Simulation summary

Compound, Space group, Case, measured, Theory, Remark, Result
InGaS3, P61, -, -, "r2SCAN+rVV10, without spin-orbit coupling, over all directions", -, electron band mass 0.26 m_0
CaGeO3 wollastonite, P-1, -, density = 3.75 g/cm³ (wollastonite type), r2SCAN, -, calculated density 3.67 g cm⁻³; formation energy ΔEcp relative to the most competing phases 16 meV per atom; cohesive energy 5.39 eV per atom
Ti3VMo, P21/m, -, -, r2SCAN, -, volume per atom 16.2 Å^3/atom
LiBO2, I-42d, -, -, HSE06, -, "lattice thermal conductivity (LTC) along the highest-LTC direction, HSE06-BTE, 300 K 38.27 W/m·K"
ZnAlSbTe, R3m, "gap: own, wavelength: 589, thickness: 500", -, "r2SCAN with independent particles and r2SCANh's gap, where absorption reaches 1 per μm", -, absorption onset (α = 1 μm⁻¹) 2.37 eV
hexagonal zinc telluride, "P6_3mc, #186", "temperature: 600, bands: hse06, carriers: holes, doping: 19", -, perturbation theory (r2SCAN), -, ion-clamped dielectric constant passed to AMSET 7.6
Mg1 S3 Zn2, "Cmc2_1, #36", "temperature: 300, mass of: Mg, mass: 65.4", -, "Boltzmann equation in the hybrid HSE06, with Mg's mass set to 65.4", -, "relative coherence contribution to the lattice thermal conductivity at 300 K (BTE, HSE06, mass of one element modified) 1.06 %; four-phonon scattering fraction for heat-carrying phonons at 300 K (BTE, HSE06, one element's mass changed) 18.0 %; MFP above which phonons carry half of the heat at 300 K (HSE06 Boltzmann transport, mass of one element altered) 281.3 nm; a-axis phonon thermal conductivity κph at T = 300 K from HSE06 Boltzmann transport with one element's mass artificially changed 24.53 W/m·K; κph,b (300 K, HSE06 BTE, modified mass for one atomic species) 25.61 W/m·K; lattice thermal conductivity along the c axis at 300 K (BTE, HSE06) with the atomic mass of one element altered 24.85 W/m·K"
In6 La1 Y1, "P4/mmm, #123", -, -, r2SCAN, -, "ρ(300 K) for 8 nm × 8 nm wire (r2SCAN, SOC-corrected where applicable) 32.7 μΩ-cm; Drude relaxation time at 300 K (r2SCAN, with any spin-orbit correction) 8.3 fs; phonon-limited resistivity at 77 K from the Ziman formula (r2SCAN, including any spin-orbit correction) 3.49 μΩ-cm; plasma frequency (r2SCAN, with any SOC correction) 5.88 eV; temperature coefficient of the phonon-limited resistivity at 300 K (r2SCAN, with any spin-orbit correction) 0.345 % per K; maximum-to-minimum directional resistivity ratio from r2SCAN with any spin-orbit coupling correction 1.01"
Sr2Ta2O7 (strontium pyrotantalate), "Fd-3m, #227", -, Sr2Ta2O7 (Cmcm): band gap = 4.6 eV (powder), HSE06, -, calculated minimum direct band gap 3.08 eV
Au5 Ca4 Ge3, "Cm, #8", -, -, r2SCAN, -, calculated electronic band gap 0.00 eV
O11 Si4 V2, "P-1, #2", -, -, Boltzmann equation in r2SCAN+U, without scattering by spins, "lattice thermal conductivity anisotropy κ_max/κ_min at 300 K (r2SCAN+U, BTE) 1.55; smallest principal value of the lattice thermal conductivity tensor at 300 K from the Boltzmann transport equation with r²SCAN+U 2.32 W/m·K; orientation-averaged phonon thermal conductivity at T = 300 K from r²SCAN+U Boltzmann transport calculations 3.02 W/m·K; average κ_lat (r2SCAN+U, 300 K, grain size 20 nm) 1.71 W/m·K"
Ge1 Na2 O4 Zn1, "P2/m, #10", -, -, r2SCAN, -, calculated density 4.98 g cm⁻³; formation energy ΔEcp relative to the most competing phases 88 meV per atom; cohesive energy 4.16 eV per atom
Mg2HgZnS4, I-42m, -, -, r2SCAN, -, calculated density 4.07 g cm⁻³; formation energy ΔEcp relative to the most competing phases 29 meV per atom; cohesive energy 3.26 eV per atom
In9 Nd11 Ru4, "Cmmm, #65", -, -, "r2SCAN, with independent particles", -, thin-film extinction coefficient (k) at λ = 193 nm 2.05; film n at 193 nm 1.07; thickness for OD 3 at 193 nm 55 nm
N4 Sc1 Zr4, "C2/m, #12", spin-orbit: if heavy, -, isotropic Eliashberg theory in r2SCAN, -, "isotropic Eliashberg Tc (r2SCAN, SOC-corrected where applicable) 5.9 K"
Ag1 Gd1 Sn1, "P6_3mc, #186", -, -, "r2SCAN, quasi-harmonic to first order", -, "r²SCAN orientation-averaged coefficient of linear thermal expansion at 300 K 13.3 ×10⁻⁶ K⁻¹; mean linear CTE (300–1000 K, r2SCAN) 13.5 ×10⁻⁶ K⁻¹; average Grüneisen parameter at 300 K (r2SCAN) 1.74; r2SCAN thermal pressure coefficient at 300 K 2.90 MPa/K"